First-principles data

Within SG4, a (11-20)-oriented trigonal Cu2LaSb2Sr surface (P-3m1) (film thickness 4.4 Å) is found to have an average DOS within approximately ±0.2 eV of the Fermi level of 0.685 states/eV per atom. The point defect As_{Se} (next to 4 Cd) in tetragonal Cd2HgSe3 (I-4m2) (1/15 substitution) was studied in vdW-DF-cx (remark: doubtful: it includes the strain energy of another functional's geometry), where its energy of substitution equals 1.93 eV. Within GGA-PBEsol, the point defect S_{O} (5-fold site) in monoclinic MgO6Sr2Te (C2/m) (1/24 substitution) is found to have an energy of substitution of 3.89 eV. W substituting for In in hexagonal InGaO3 (P63/mmc) (1 in 8) was studied in HSE (remark: doubtful: the moment doesn't fit the electron count, so bands are partly filled on this k-mesh), where its calculated maximum gap around the Fermi energy equals 2.353 eV, its calculated energy gap between occupied and unoccupied states equals 0.000 eV, its total magnetization of the cell equals 2.5 Bohr magnetons and its maximum local spin moment equals 1.997 Bohr magnetons. In the lab, undoped InGaO3 (β-Ga2O3 type, C2/m) shows a band gap of 3.3 eV (approximate). Within GGA-PBEsol, a neutral Ge-on-Si antisite (next to 1 Ge and 3 Si) in GeSi3 (Pmm2) (32-atom cell, Ge-rich) is found to have a formation enthalpy of 0.06 eV. Within r²SCAN, a (1 1 0)-oriented tetragonal AuHfIn surface (I4/mmm) (film thickness 7.2 Å) is found to have an average DOS within approximately ±0.2 eV of the Fermi level of 0.488 states/eV per atom. trigonal Ba2F6Mg (P-3m1) was studied in SevenNet-0 (machine-learned potential), where its G_VRH equals 31.25 GPa, its aggregate Young's modulus Y (VRH) equals 81.52 GPa, its stiffness matrix element C11 equals 112.1 GPa, its stiffness matrix element C12 equals 42.40 GPa, its stiffness matrix element C13 equals 52.48 GPa and its stiffness matrix element C33 equals 105.8 GPa. Within r²SCAN, the point defect V_{As}⁰ in rhombohedral As3SbTe4Y8 (R-3m) (vs. pure elements, 32 atoms/cell) is found to have a formation enthalpy of 4.67 eV.